Simulation summary

At the DFT (PBEsol) level, the (112̄0) face of ordered LaP₀.₅As₀.₅ [R3̄m, no. 166] (8.5 Å film) shows a surface energy of 1.21 J/m².